Task: estimate the r2SCAN-D4//ωB97X-D3(BJ) result for the gas-phase oxidative addition of CH3CH2I to IrCl3 to form Ir(C2H5)Cl3I (remark: the same calculation in ωB97M-V missed its lab check on activation energies; strong spin-orbit coupling is left out; backside and radical paths weren't searched).
Answer: activation enthalpy at 298 K (from separated reactants, triplet path) -13.9 kJ/mol

Q: What does RPBE//r2SCAN+rVV10 give for the reaction O-H* + O-HfCl3* → (O)2HfCl2* + HCl (later ligand exchange; following O-H* + HfCl4 → O-HfCl3* + HCl; the grafted Hf is bonded to one O and one OH of the surface) on amorphous HfO2 with an areal OH density of 6.7 groups/nm² (1.19 nm² supercell) (remark: not checked against measurements; may be largely strain; one patch of a glass that a learned potential made)?
A: The reaction energy (to the separated products) is 0.96 eV, the reaction energy (to the adsorbed products, before desorption) is 0.92 eV and the desorption energy of the gaseous product is 0.04 eV.